reaction SiF₃(Ge(GeH₃)₃) + H₂O → SiF₃(OH) + GeH(GeH₃)₃ in aqueous solution, in pure water, 1 M undissociated molecules, continuum solvation only by LC-ωPBE-D3(BJ)/SMD//B3LYP-D4 (remark: checked against only a few measurements) => Gibbs free energy change for the reaction at 25 °C -77.8 kJ mol⁻¹
aqueous-phase reaction between H₂O₂ and Al(OH)₂(NH₂)(H₂O) forming Al(OH)₂(ONH₂)(H₂O) and H₂O, in pure water, 1 M undissociated molecules, continuum solvation only by r²SCAN-D4/SMD//B3LYP-D4 (remark: checked against only a few measurements) => Gibbs free energy change for the reaction at 25 °C -90.1 kJ mol⁻¹
aqueous-phase reaction between H₂O and Al(OH)₂(PH₂)(H₂O) forming PH₃ and Al(OH)₃(H₂O), in pure water, 1 M undissociated molecules, continuum solvation only by PBE0-D3(BJ)/SMD//B3LYP-D4 (remark: checked against only a few measurements) => Gibbs free energy change for the reaction at 25 °C -80.6 kJ mol⁻¹
aqueous-phase reaction between HF and SiF₃(CH₂F) forming CH₃F and SiF₄, in pure water, 1 M undissociated molecules, continuum solvation only by DLPNO-CCSD(T)/CBS//B3LYP-D4 plus ωB97M-V/SMD solvation (remark: checked against only a few measurements; the continuum hydrates HF too weakly) => Gibbs free energy change for the reaction at 25 °C -140.0 kJ mol⁻¹
the aqueous reaction SiF3(SiH2PH2) + H2O2 → SiF3(OSiH2PH2) + H2O, undissociated molecules at 1 mol/L in pure water, no explicit solvent by r²SCAN-D4/SMD//B3LYP-D4 (remark: checked against only a few measurements) => Gibbs free energy change for the reaction at 25 °C -528.7 kJ mol⁻¹
transformation of Ga(NH₂)₂(NH₃)(NHGa(NH₂)₂(NH₃)) into Ga(NH₂)₂(NH₃)(OOH) and Ga(NH₂)₃(NH₃) by reaction with H₂O₂ under aqueous conditions, in pure water, 1 M undissociated molecules, continuum solvation only by ωB97M-V/C-PCM//B3LYP-D4 (remark: checked against only a few measurements) => Gibbs free energy change for the reaction at 25 °C -12.6 kJ mol⁻¹
reaction SiH(CH₃)₂(OSiH₃) + H₃PO₄ → P(O)(OH)₂(OSiH(CH₃)₂) + SiH₃(OH) in aqueous solution, in pure water, 1 M undissociated molecules, continuum solvation only by r²SCAN-D4/SMD//B3LYP-D4 (remark: checked against only a few measurements) => Gibbs free energy change for the reaction at 25 °C 4.4 kJ mol⁻¹
aqueous-phase reaction between Cl₂ and SiH(SiH₃)₃ forming HCl and SiCl(SiH₃)₃, in pure water, 1 M undissociated molecules, continuum solvation only by ωB97M-V/C-PCM//B3LYP-D4 (remark: checked against only a few measurements) => Gibbs free energy change for the reaction at 25 °C -266.5 kJ mol⁻¹
aqueous-phase reaction between HCl and Zn(OH)(SeH)(H₂O)₂ forming ZnCl(OH)(H₂O)₂ and SeH₂, in pure water, 1 M undissociated molecules, continuum solvation only by LC-ωPBE-D3(BJ)/SMD//B3LYP-D4 (remark: checked against only a few measurements) => Gibbs free energy change for the reaction at 25 °C -39.9 kJ mol⁻¹
aqueous-phase reaction between SiF₃(SiH₂SiH₃) and H₂O forming SiF₃(OH) and Si₂H₆, in pure water, 1 M undissociated molecules, continuum solvation only by ωB97M-V/C-PCM//B3LYP-D4 (remark: checked against only a few measurements) => Gibbs free energy change for the reaction at 25 °C -121.8 kJ mol⁻¹
aqueous-phase reaction between Si(OH)₂(CH₃)₂ and H₂O forming CH₄ and Si(OH)₃(CH₃), in pure water, 1 M undissociated molecules, continuum solvation only by LC-ωPBE-D3(BJ)/SMD//B3LYP-D4 (remark: checked against only a few measurements) => Gibbs free energy change for the reaction at 25 °C -100.0 kJ mol⁻¹
aqueous reaction HOCl + H16O2Si10 (SMILES O[Si]1(O)[SiH]2[SiH2][SiH]3[SiH2][SiH]([SiH2]2)[SiH2][SiH]1[SiH2]3) → HCl + H16O3Si10 (SMILES O[Si]1(O)O[SiH]2[SiH2][SiH]3[SiH2][SiH]([SiH2]2)[SiH2][SiH]1[SiH2]3), in pure water, 1 M undissociated molecules, continuum solvation only by ωB97M-V/C-PCM//B3LYP-D4 (remark: checked against only a few measurements) => Gibbs free energy change for the reaction at 25 °C -434.9 kJ mol⁻¹
aqueous-phase reaction between NH₂OH and GeH(OH)(SiH₃)₂ forming GeH(OH)(ONH₂)(SiH₃) and SiH₄, in pure water, 1 M undissociated molecules, continuum solvation only by PBE0-D3(BJ)/SMD//B3LYP-D4 (remark: checked against only a few measurements) => Gibbs free energy change for the reaction at 25 °C -8.4 kJ mol⁻¹
the aqueous reaction H2O + Sc(OH)2(NHScCl2(H2O))(H2O) → Sc(OH)2(NH2)(H2O) + ScCl2(OH)(H2O), undissociated molecules at 1 mol/L in pure water, no explicit solvent by LC-ωPBE-D3(BJ)/SMD//B3LYP-D4 (remark: checked against only a few measurements) => Gibbs free energy change for the reaction at 25 °C -44.5 kJ mol⁻¹
aqueous-phase reaction between S(O)₂(OH)(OOH) and Ge(OH)(SiH₃)₃ forming H₂SO₄ and Ge(OH)(SiH₃)₂(OSiH₃), in pure water, 1 M undissociated molecules, continuum solvation only by PBE0-D3(BJ)/SMD//B3LYP-D4 (remark: checked against only a few measurements) => Gibbs free energy change for the reaction at 25 °C -439.7 kJ mol⁻¹
aqueous-phase reaction CH₃C(O)OOH + SiF₃(Si(GeH₃)₃) -> CH₃COOH + SiF₃(OSi(GeH₃)₃), in pure water, 1 M undissociated molecules, continuum solvation only by DLPNO-CCSD(T)/CBS//B3LYP-D4 plus ωB97M-V/SMD solvation (remark: checked against only a few measurements) => Gibbs free energy change for the reaction at 25 °C -513.9 kJ mol⁻¹